Computed values

ωB97X-D3(BJ) gives gaseous MoCpF2⁻ (triplet, anion of: (cyclopentadienyl)difluoromolybdenum) a fluorine–molybdenum–fluorine angle of 89 deg.